Relaxed structures from a DFT study of Mn at the coincidence interface of Ru(0001) with TiN(001)

They can include metastable forms and reference structures, such as a clean host or a free molecule. Learned potentials proposed many of the starting structures, and made any amorphous part.

A periodic cell (MnN44Ru95Ti44, net moment 2.8 μB), relaxed in r2SCAN with the first 38 atoms held:
184
Lattice="-2.7043 9.368 0 -10.8172 0 0 -0.429 -0.5017 21.4518" pbc="T T T"
Ti -2.168 0.465 18.149
N -4.201 0.799 18.135
Ti -6.295 1.341 18.107
N -8.354 1.766 18.148
Ti -3.885 2.95 18.144
N -5.932 3.42 18.097
Ti -7.97 3.885 18.119
Ti -5.561 5.494 18.135
N -7.658 6.037 18.132
Ti -9.691 6.379 18.146
N -5.207 7.596 18.126
Ti -7.274 8.098 18.121
N -9.36 8.602 18.129
N -10.891 -0.011 18.208
Ti -10.409 2.086 18.245
N -1.807 2.53 18.185
N -10.05 4.297 18.181
Ti -12.274 4.745 18.24
N -3.506 5.061 18.154
N -11.797 6.827 18.204
Ti -3.165 7.312 18.187
Ti -11.395 8.887 18.195
Ru -6.598 -0.209 20.249
Ru -7.976 2.171 20.239
Ru -5.228 7.061 20.241
Ru -3.906 0.036 20.282
Ru -2.406 2.287 20.295
Ru -9.383 4.516 20.277
Ru -3.836 4.66 20.254
Ru -7.951 6.779 20.281
Ru -1.024 -0.087 20.388
Ru -5.298 2.245 20.419
Ru -6.622 4.506 20.42
Ru -10.725 6.883 20.445
Ru -9.309 -0.116 20.604
Ru -13.286 6.917 20.571
Ru -10.657 2.24 20.667
Ru -11.979 4.565 20.661
Ru -4.793 1.174 0.986
Ru -2.081 1.176 1.025
Ru -6.156 3.498 1.039
Ru -3.439 3.529 1.038
Ru -7.498 5.832 1.021
Ru -4.794 5.89 1.01
Ru -8.835 8.174 0.998
Ru -6.15 8.23 0.954
Ru -7.468 1.168 1.067
Ru -8.824 3.53 1.121
Ru -10.178 5.876 1.148
Ru -3.459 8.204 1.06
Ru -10.216 1.183 1.205
Ru -11.588 3.513 1.2
Ru -2.118 5.863 1.151
Ru -11.555 8.215 1.188
Ru -6.131 0.392 3.163
Ru -3.438 0.394 3.168
Ru -0.759 0.386 3.235
Ru -7.491 2.731 3.188
Ru -4.784 2.734 3.179
Ru -2.115 2.719 3.214
Ru -8.842 5.084 3.197
Ru -6.131 5.085 3.178
Ru -3.461 5.072 3.19
Ru -10.198 7.43 3.222
Ru -7.483 7.427 3.158
Ru -4.803 7.426 3.178
Ru -8.848 0.407 3.256
Ru -10.202 2.748 3.264
Ru -11.56 5.091 3.259
Ru -12.924 7.428 3.26
Ru -7.503 1.179 5.336
Ru -4.772 1.176 5.294
Ru -8.854 3.522 5.347
Ru -6.142 3.512 5.287
Ru -7.497 5.859 5.294
Ru -4.768 5.887 5.332
Ru -8.855 8.202 5.291
Ru -6.116 8.216 5.31
Ru -10.217 1.179 5.392
Ru -2.074 1.181 5.385
Ru -11.566 3.522 5.375
Ru -3.415 3.537 5.364
Ru -10.211 5.879 5.359
Ru -2.096 5.872 5.377
Ru -11.566 8.217 5.393
Ru -3.446 8.211 5.389
Ru -7.484 7.432 7.339
Ru -6.142 0.391 7.362
Ru -7.522 2.738 7.406
Ru -4.755 2.742 7.39
Ru -8.879 5.075 7.417
Ru -6.113 5.087 7.357
Ru -3.42 0.394 7.494
Ru -2.081 2.718 7.544
Ru -10.191 2.776 7.541
Ru -11.535 5.113 7.517
Ru -3.448 5.082 7.518
Ru -10.224 7.437 7.491
Ru -8.863 0.435 7.553
Ru -0.73 0.376 7.6
Ru -12.907 7.43 7.571
Ru -4.811 7.42 7.55
Mn -7.485 5.854 9.245
Ru -6.126 3.513 9.336
Ru -4.841 1.201 9.424
Ru -8.815 8.236 9.398
Ru -7.395 1.215 9.563
Ru -11.488 3.608 9.585
Ru -2 5.86 9.594
Ru -6.285 8.184 9.619
Ru -10.169 1.342 9.729
Ru -8.73 3.597 9.736
Ru -4.957 5.806 9.732
Ru -3.42 8.05 9.732
Ru -2.086 1.037 9.761
Ru -3.468 3.442 9.753
Ru -10.145 5.955 9.77
Ru -11.532 8.318 9.762
Ti -4.147 0.79 11.811
N -6.331 1.276 11.8
N -3.802 3.043 11.848
Ti -5.849 3.372 11.768
N -8.066 3.818 11.821
N -5.516 5.567 11.826
Ti -7.688 5.991 11.846
N -7.238 8.106 11.783
Ti -9.438 8.58 11.808
Ti -10.858 0.009 11.877
N -2.105 0.511 11.875
Ti -8.433 1.736 11.855
N -10.467 2.072 11.868
Ti -1.746 2.614 11.866
Ti -10.151 4.234 11.883
N -12.193 4.689 11.902
Ti -3.431 5.157 11.858
N -9.765 6.342 11.857
Ti -11.829 6.766 11.897
N -3.11 7.306 11.864
Ti -5.147 7.639 11.857
N -11.472 8.874 11.873
N -4.211 0.862 13.911
Ti -6.3 1.3 13.924
N -8.388 1.707 13.945
Ti -3.83 2.988 13.939
N -5.933 3.415 13.893
Ti -8.015 3.849 13.914
Ti -5.552 5.516 13.921
N -7.649 5.966 13.888
Ti -9.745 6.387 13.945
N -5.191 7.676 13.943
Ti -7.283 8.093 13.917
N -9.367 8.519 13.917
N -10.844 0.008 13.968
Ti -2.117 0.464 13.959
Ti -10.482 2.106 13.983
N -1.744 2.567 13.969
N -10.109 4.257 13.972
Ti -12.201 4.693 13.994
N -3.465 5.124 13.956
N -11.831 6.815 13.972
Ti -3.101 7.282 13.982
Ti -11.463 8.917 13.967
Ti -4.207 0.825 16.02
N -6.297 1.292 16.031
N -3.842 2.979 16.046
Ti -5.926 3.409 16.01
N -8.018 3.849 16.033
N -5.562 5.538 16.035
Ti -7.65 6.004 16
Ti -5.191 7.644 16.043
N -7.283 8.101 16.03
Ti -9.37 8.565 16.034
Ti -10.844 0.022 16.079
N -2.118 0.43 16.062
Ti -8.39 1.725 16.054
N -10.479 2.14 16.105
Ti -1.746 2.587 16.094
Ti -10.114 4.243 16.092
N -12.192 4.689 16.112
Ti -3.477 5.114 16.063
N -9.74 6.401 16.058
Ti -11.826 6.804 16.078
N -3.098 7.244 16.089
N -11.464 8.955 16.084

A periodic cell (MnN44Ru95Ti44, net moment 2.7 μB), relaxed in r2SCAN with the first 38 atoms held:
184
Lattice="-2.7043 9.368 0 -10.8172 0 0 -0.429 -0.5017 21.4518" pbc="T T T"
Ti -2.168 0.465 18.149
N -4.201 0.799 18.135
Ti -6.295 1.341 18.107
N -8.354 1.766 18.148
Ti -3.885 2.95 18.144
N -5.932 3.42 18.097
Ti -7.97 3.885 18.119
Ti -5.561 5.494 18.135
N -7.658 6.037 18.132
Ti -9.691 6.379 18.146
N -5.207 7.596 18.126
Ti -7.274 8.098 18.121
N -9.36 8.602 18.129
N -10.891 -0.011 18.208
Ti -10.409 2.086 18.245
N -1.807 2.53 18.185
N -10.05 4.297 18.181
Ti -12.274 4.745 18.24
N -3.506 5.061 18.154
N -11.797 6.827 18.204
Ti -3.165 7.312 18.187
Ti -11.395 8.887 18.195
Ru -6.598 -0.209 20.249
Ru -7.976 2.171 20.239
Ru -5.228 7.061 20.241
Ru -3.906 0.036 20.282
Ru -2.406 2.287 20.295
Ru -9.383 4.516 20.277
Ru -3.836 4.66 20.254
Ru -7.951 6.779 20.281
Ru -1.024 -0.087 20.388
Ru -5.298 2.245 20.419
Ru -6.622 4.506 20.42
Ru -10.725 6.883 20.445
Ru -9.309 -0.116 20.604
Ru -13.286 6.917 20.571
Ru -10.657 2.24 20.667
Ru -11.979 4.565 20.661
Ru -4.791 1.17 0.984
Ru -2.079 1.172 1.024
Ru -6.153 3.498 1.048
Ru -3.436 3.525 1.038
Ru -7.498 5.829 1.012
Ru -4.791 5.886 1.01
Ru -8.833 8.17 0.999
Ru -6.148 8.227 0.954
Ru -7.464 1.164 1.066
Ru -8.821 3.527 1.121
Ru -10.175 5.872 1.15
Ru -3.456 8.201 1.06
Ru -10.214 1.18 1.204
Ru -11.585 3.511 1.201
Ru -2.117 5.859 1.152
Ru -11.552 8.212 1.187
Ru -6.127 0.384 3.167
Ru -3.432 0.385 3.167
Ru -0.755 0.379 3.234
Ru -7.486 2.726 3.185
Ru -4.781 2.728 3.177
Ru -2.109 2.712 3.211
Ru -8.839 5.076 3.201
Ru -6.127 5.078 3.177
Ru -3.456 5.067 3.196
Ru -10.192 7.424 3.22
Ru -7.478 7.422 3.158
Ru -4.8 7.419 3.17
Ru -8.844 0.4 3.255
Ru -10.197 2.742 3.265
Ru -11.554 5.087 3.262
Ru -12.919 7.421 3.259
Ru -7.493 1.165 5.329
Ru -4.768 1.164 5.288
Ru -8.85 3.518 5.348
Ru -6.133 3.504 5.299
Ru -7.495 5.849 5.28
Ru -4.755 5.873 5.334
Ru -8.845 8.194 5.299
Ru -6.112 8.209 5.316
Ru -10.208 1.17 5.392
Ru -2.066 1.172 5.384
Ru -11.56 3.513 5.373
Ru -3.41 3.529 5.351
Ru -10.199 5.866 5.371
Ru -2.092 5.861 5.379
Ru -11.562 8.207 5.388
Ru -3.434 8.202 5.388
Ru -6.108 5.082 7.349
Ru -7.472 7.413 7.338
Ru -6.136 0.385 7.37
Ru -7.51 2.716 7.398
Ru -4.748 2.723 7.385
Ru -8.861 5.061 7.436
Ru -3.407 0.387 7.487
Ru -2.081 2.71 7.545
Ru -10.182 2.763 7.534
Ru -11.532 5.092 7.514
Ru -3.444 5.058 7.536
Ru -10.224 7.429 7.486
Ru -4.791 7.409 7.532
Ru -8.846 0.425 7.558
Ru -0.717 0.363 7.596
Ru -12.897 7.415 7.574
Mn -6.126 3.524 9.252
Ru -7.466 5.873 9.333
Ru -4.814 1.163 9.422
Ru -8.804 8.196 9.4
Ru -7.384 1.207 9.579
Ru -11.475 3.579 9.581
Ru -2.007 5.826 9.598
Ru -6.275 8.191 9.608
Ru -10.147 1.315 9.712
Ru -8.718 3.593 9.74
Ru -4.906 5.784 9.713
Ru -3.4 8.035 9.736
Ru -2.067 1.028 9.763
Ru -3.483 3.424 9.755
Ru -10.141 5.925 9.773
Ru -11.514 8.314 9.751
Ti -4.148 0.812 11.817
N -6.339 1.298 11.786
N -3.82 3.052 11.849
N -8.072 3.824 11.826
N -5.52 5.571 11.818
Ti -7.728 6.031 11.759
N -7.245 8.13 11.796
Ti -9.441 8.607 11.803
Ti -10.865 0.02 11.875
N -2.11 0.519 11.873
Ti -8.442 1.737 11.857
N -10.476 2.081 11.869
Ti -1.754 2.624 11.865
Ti -5.898 3.396 11.851
Ti -10.159 4.229 11.885
N -12.208 4.703 11.9
Ti -3.438 5.151 11.862
N -9.781 6.35 11.857
Ti -11.842 6.777 11.899
N -3.12 7.315 11.867
Ti -5.153 7.639 11.852
N -11.478 8.881 11.873
N -4.218 0.871 13.912
Ti -6.307 1.301 13.919
N -8.395 1.713 13.947
Ti -3.833 2.993 13.935
N -5.937 3.423 13.884
Ti -8.032 3.873 13.921
Ti -5.569 5.539 13.912
N -7.655 5.975 13.899
Ti -9.744 6.393 13.947
N -5.197 7.682 13.939
Ti -7.289 8.093 13.923
N -9.373 8.527 13.917
N -10.849 0.013 13.968
Ti -2.123 0.466 13.958
Ti -10.487 2.109 13.984
N -1.75 2.573 13.97
N -10.117 4.264 13.972
Ti -12.203 4.704 13.994
N -3.473 5.132 13.959
N -11.836 6.821 13.97
Ti -3.107 7.287 13.982
Ti -11.47 8.918 13.968
Ti -4.209 0.827 16.02
N -6.3 1.294 16.03
N -3.842 2.982 16.047
Ti -5.93 3.416 15.992
N -8.022 3.854 16.034
N -5.566 5.543 16.034
Ti -7.651 6.009 16.019
Ti -5.193 7.644 16.043
N -7.286 8.103 16.032
Ti -9.372 8.568 16.034
Ti -10.847 0.026 16.08
N -2.121 0.433 16.062
Ti -8.392 1.724 16.054
N -10.482 2.143 16.105
Ti -1.749 2.591 16.094
Ti -10.115 4.245 16.093
N -12.195 4.692 16.112
Ti -3.478 5.117 16.064
N -9.741 6.403 16.057
Ti -11.828 6.808 16.077
N -3.1 7.247 16.089
N -11.467 8.958 16.085

A periodic cell (MnN44Ru95Ti44, net moment 2.2 μB), relaxed in r2SCAN with the first 38 atoms held:
184
Lattice="-2.7043 9.368 0 -10.8172 0 0 -0.429 -0.5017 21.4518" pbc="T T T"
Ti -2.168 0.465 18.149
N -4.201 0.799 18.135
Ti -6.295 1.341 18.107
N -8.354 1.766 18.148
Ti -3.885 2.95 18.144
N -5.932 3.42 18.097
Ti -7.97 3.885 18.119
Ti -5.561 5.494 18.135
N -7.658 6.037 18.132
Ti -9.691 6.379 18.146
N -5.207 7.596 18.126
Ti -7.274 8.098 18.121
N -9.36 8.602 18.129
N -10.891 -0.011 18.208
Ti -10.409 2.086 18.245
N -1.807 2.53 18.185
N -10.05 4.297 18.181
Ti -12.274 4.745 18.24
N -3.506 5.061 18.154
N -11.797 6.827 18.204
Ti -3.165 7.312 18.187
Ti -11.395 8.887 18.195
Ru -6.598 -0.209 20.249
Ru -7.976 2.171 20.239
Ru -5.228 7.061 20.241
Ru -3.906 0.036 20.282
Ru -2.406 2.287 20.295
Ru -9.383 4.516 20.277
Ru -3.836 4.66 20.254
Ru -7.951 6.779 20.281
Ru -1.024 -0.087 20.388
Ru -5.298 2.245 20.419
Ru -6.622 4.506 20.42
Ru -10.725 6.883 20.445
Ru -9.309 -0.116 20.604
Ru -13.286 6.917 20.571
Ru -10.657 2.24 20.667
Ru -11.979 4.565 20.661
Ru -4.793 1.172 0.985
Ru -2.081 1.175 1.025
Ru -6.156 3.5 1.042
Ru -3.44 3.528 1.044
Ru -7.497 5.83 1.014
Ru -4.795 5.888 1.011
Ru -8.835 8.174 0.998
Ru -6.15 8.227 0.963
Ru -7.466 1.167 1.066
Ru -8.824 3.529 1.126
Ru -10.178 5.875 1.148
Ru -2.118 5.861 1.149
Ru -3.457 8.205 1.058
Ru -10.216 1.183 1.205
Ru -11.586 3.512 1.2
Ru -11.554 8.214 1.187
Ru -6.129 0.39 3.164
Ru -3.438 0.391 3.17
Ru -0.757 0.385 3.234
Ru -7.489 2.73 3.186
Ru -4.784 2.735 3.174
Ru -2.115 2.719 3.213
Ru -8.842 5.082 3.197
Ru -6.13 5.083 3.192
Ru -3.46 5.07 3.189
Ru -10.195 7.429 3.219
Ru -7.479 7.427 3.156
Ru -4.805 7.428 3.167
Ru -8.846 0.406 3.255
Ru -10.198 2.748 3.268
Ru -11.556 5.092 3.26
Ru -12.922 7.427 3.257
Ru -7.496 1.175 5.336
Ru -4.774 1.176 5.293
Ru -6.14 3.515 5.29
Ru -7.497 5.853 5.281
Ru -4.773 5.88 5.332
Ru -8.849 8.199 5.296
Ru -6.121 8.213 5.324
Ru -10.215 1.177 5.39
Ru -2.072 1.179 5.377
Ru -11.566 3.52 5.37
Ru -8.85 3.526 5.359
Ru -3.42 3.534 5.364
Ru -10.205 5.874 5.367
Ru -2.094 5.87 5.373
Ru -11.564 8.216 5.389
Ru -3.44 8.211 5.382
Mn -6.084 5.1 7.324
Ru -6.133 0.385 7.368
Ru -7.522 2.725 7.416
Ru -4.754 2.741 7.403
Ru -8.872 5.074 7.44
Ru -7.48 7.419 7.354
Ru -3.419 0.408 7.487
Ru -2.082 2.717 7.538
Ru -10.191 2.772 7.532
Ru -11.536 5.108 7.512
Ru -3.436 5.072 7.517
Ru -10.222 7.442 7.49
Ru -4.793 7.432 7.527
Ru -8.851 0.439 7.552
Ru -0.728 0.367 7.596
Ru -12.899 7.432 7.561
Ru -6.135 3.595 9.321
Ru -7.415 5.837 9.32
Ru -4.823 1.185 9.429
Ru -8.808 8.224 9.408
Ru -7.382 1.231 9.566
Ru -11.494 3.595 9.578
Ru -2.006 5.865 9.581
Ru -6.28 8.194 9.607
Ru -10.178 1.324 9.717
Ru -3.468 3.444 9.745
Ru -8.735 3.594 9.738
Ru -4.865 5.824 9.724
Ru -3.384 8.085 9.713
Ru -2.075 1.043 9.761
Ru -10.151 5.938 9.758
Ru -11.518 8.323 9.755
Ti -5.866 3.336 11.75
Ti -7.729 6.031 11.741
Ti -4.145 0.793 11.816
N -6.337 1.279 11.797
N -3.808 3.045 11.845
N -8.08 3.807 11.819
N -5.511 5.577 11.821
N -7.243 8.116 11.786
Ti -9.442 8.588 11.813
Ti -10.856 0.012 11.888
N -2.106 0.511 11.875
Ti -8.445 1.725 11.856
N -10.474 2.072 11.869
Ti -1.752 2.616 11.866
Ti -10.161 4.225 11.883
N -12.2 4.69 11.915
Ti -3.428 5.159 11.857
N -9.777 6.343 11.852
Ti -11.838 6.769 11.896
N -3.109 7.31 11.876
Ti -5.14 7.644 11.851
N -11.475 8.874 11.875
N -4.214 0.863 13.911
Ti -6.305 1.302 13.926
N -8.392 1.707 13.945
Ti -3.838 2.994 13.937
N -5.937 3.418 13.882
Ti -8.015 3.866 13.904
Ti -5.569 5.517 13.897
N -7.65 5.967 13.889
Ti -9.739 6.382 13.949
N -5.194 7.676 13.938
Ti -7.284 8.083 13.921
N -9.37 8.52 13.917
N -10.846 0.009 13.973
Ti -2.121 0.466 13.96
Ti -10.483 2.108 13.987
N -1.749 2.569 13.971
N -10.112 4.258 13.971
Ti -12.202 4.696 13.996
N -3.471 5.126 13.957
N -11.832 6.815 13.972
Ti -3.105 7.281 13.986
Ti -11.465 8.912 13.972
Ti -4.209 0.825 16.017
N -6.298 1.294 16.031
N -3.844 2.981 16.045
Ti -5.93 3.412 16.006
N -8.019 3.851 16.029
N -5.566 5.539 16.029
Ti -7.647 6.003 16.016
Ti -5.193 7.642 16.043
N -7.284 8.099 16.03
Ti -9.369 8.564 16.03
Ti -10.846 0.023 16.079
N -2.12 0.431 16.063
Ti -8.39 1.725 16.053
N -10.481 2.14 16.107
Ti -1.748 2.588 16.094
Ti -10.113 4.244 16.092
N -12.194 4.689 16.114
Ti -3.479 5.115 16.064
N -9.739 6.4 16.057
Ti -11.827 6.804 16.078
N -3.099 7.243 16.091
N -11.465 8.955 16.086

A periodic cell (MnN44Ru95Ti44, net moment 2.2 μB), relaxed in r2SCAN with the first 38 atoms held:
184
Lattice="-2.7043 9.368 0 -10.8172 0 0 -0.429 -0.5017 21.4518" pbc="T T T"
Ti -2.168 0.465 18.149
N -4.201 0.799 18.135
Ti -6.295 1.341 18.107
N -8.354 1.766 18.148
Ti -3.885 2.95 18.144
N -5.932 3.42 18.097
Ti -7.97 3.885 18.119
Ti -5.561 5.494 18.135
N -7.658 6.037 18.132
Ti -9.691 6.379 18.146
N -5.207 7.596 18.126
Ti -7.274 8.098 18.121
N -9.36 8.602 18.129
N -10.891 -0.011 18.208
Ti -10.409 2.086 18.245
N -1.807 2.53 18.185
N -10.05 4.297 18.181
Ti -12.274 4.745 18.24
N -3.506 5.061 18.154
N -11.797 6.827 18.204
Ti -3.165 7.312 18.187
Ti -11.395 8.887 18.195
Ru -6.598 -0.209 20.249
Ru -7.976 2.171 20.239
Ru -5.228 7.061 20.241
Ru -3.906 0.036 20.282
Ru -2.406 2.287 20.295
Ru -9.383 4.516 20.277
Ru -3.836 4.66 20.254
Ru -7.951 6.779 20.281
Ru -1.024 -0.087 20.388
Ru -5.298 2.245 20.419
Ru -6.622 4.506 20.42
Ru -10.725 6.883 20.445
Ru -9.309 -0.116 20.604
Ru -13.286 6.917 20.571
Ru -10.657 2.24 20.667
Ru -11.979 4.565 20.661
Ru -4.792 1.174 0.993
Ru -2.078 1.177 1.023
Ru -6.155 3.498 1.039
Ru -3.438 3.529 1.038
Ru -7.497 5.835 1.014
Ru -4.794 5.89 1.017
Ru -8.831 8.171 1
Ru -6.151 8.229 0.954
Ru -7.466 1.169 1.066
Ru -8.822 3.53 1.121
Ru -3.457 8.205 1.058
Ru -10.214 1.183 1.205
Ru -11.586 3.516 1.2
Ru -10.177 5.877 1.154
Ru -2.116 5.862 1.151
Ru -11.553 8.216 1.186
Ru -6.125 0.392 3.162
Ru -3.436 0.398 3.165
Ru -0.754 0.387 3.232
Ru -7.486 2.733 3.186
Ru -4.782 2.734 3.181
Ru -2.111 2.721 3.212
Ru -8.838 5.084 3.198
Ru -6.128 5.086 3.174
Ru -3.46 5.074 3.192
Ru -10.193 7.432 3.217
Ru -7.479 7.427 3.176
Ru -4.8 7.427 3.168
Ru -8.844 0.408 3.256
Ru -10.197 2.75 3.265
Ru -11.552 5.093 3.262
Ru -12.92 7.429 3.257
Ru -7.496 1.177 5.336
Ru -4.772 1.175 5.3
Ru -6.138 3.515 5.291
Ru -7.495 5.863 5.284
Ru -4.764 5.89 5.341
Ru -8.845 8.198 5.296
Ru -6.119 8.217 5.305
Ru -10.209 1.181 5.392
Ru -2.069 1.183 5.377
Ru -11.563 3.522 5.371
Ru -8.847 3.526 5.356
Ru -3.412 3.536 5.359
Ru -10.197 5.881 5.372
Ru -2.091 5.873 5.37
Ru -11.559 8.216 5.388
Ru -3.435 8.215 5.384
Mn -7.459 7.438 7.323
Ru -6.136 0.392 7.378
Ru -7.509 2.728 7.406
Ru -4.759 2.754 7.398
Ru -8.877 5.074 7.444
Ru -6.105 5.096 7.355
Ru -3.412 0.413 7.487
Ru -2.082 2.711 7.537
Ru -10.187 2.78 7.537
Ru -11.534 5.109 7.508
Ru -3.435 5.081 7.51
Ru -10.225 7.439 7.501
Ru -4.784 7.426 7.525
Ru -8.853 0.436 7.556
Ru -0.721 0.381 7.593
Ru -12.893 7.436 7.57
Ru -6.138 3.547 9.343
Ru -7.468 5.92 9.313
Ru -4.829 1.196 9.425
Ru -8.76 8.196 9.405
Ru -7.393 1.231 9.571
Ru -11.508 3.594 9.575
Ru -2.005 5.856 9.585
Ru -6.259 8.191 9.582
Ru -10.164 1.335 9.724
Ru -8.733 3.585 9.732
Ru -4.897 5.818 9.699
Ru -3.392 8.072 9.724
Ru -2.067 1.053 9.757
Ru -3.466 3.447 9.752
Ru -10.144 5.939 9.765
Ru -11.531 8.317 9.751
Ti -4.15 0.789 11.81
N -6.341 1.274 11.794
N -3.808 3.045 11.848
Ti -5.854 3.361 11.765
N -8.077 3.811 11.823
N -5.511 5.572 11.811
Ti -7.728 5.961 11.754
Ti -5.157 7.645 11.838
N -7.256 8.115 11.794
Ti -9.447 8.585 11.79
Ti -10.862 0.014 11.881
N -2.111 0.51 11.874
Ti -8.441 1.733 11.861
N -10.475 2.071 11.873
Ti -1.753 2.617 11.87
Ti -10.168 4.221 11.886
N -12.203 4.691 11.909
Ti -3.431 5.159 11.859
N -9.778 6.336 11.854
Ti -11.837 6.765 11.897
N -3.118 7.311 11.867
N -11.479 8.871 11.873
N -4.217 0.861 13.91
Ti -6.304 1.296 13.921
N -8.392 1.705 13.947
Ti -3.837 2.992 13.938
N -5.937 3.415 13.89
Ti -8.018 3.858 13.92
Ti -5.568 5.522 13.91
N -7.653 5.966 13.889
Ti -9.739 6.384 13.948
N -5.198 7.675 13.934
Ti -7.29 8.076 13.918
N -9.374 8.518 13.912
N -10.849 0.007 13.97
Ti -2.125 0.462 13.959
Ti -10.485 2.103 13.988
N -1.75 2.567 13.971
N -10.114 4.255 13.973
Ti -12.204 4.696 13.997
N -3.472 5.127 13.956
N -11.835 6.814 13.971
Ti -3.112 7.283 13.98
Ti -11.465 8.911 13.967
Ti -4.21 0.826 16.018
N -6.299 1.292 16.03
N -3.844 2.979 16.046
Ti -5.928 3.411 16.007
N -8.02 3.851 16.034
N -5.566 5.539 16.031
Ti -7.65 6.001 16.013
Ti -5.195 7.644 16.041
N -7.286 8.099 16.03
Ti -9.371 8.563 16.033
Ti -10.847 0.021 16.079
N -2.121 0.429 16.062
Ti -8.39 1.724 16.052
N -10.482 2.139 16.107
Ti -1.749 2.585 16.093
Ti -10.116 4.243 16.092
N -12.195 4.689 16.113
Ti -3.479 5.114 16.062
N -9.741 6.4 16.057
Ti -11.827 6.805 16.077
N -3.101 7.243 16.089
N -11.466 8.954 16.084
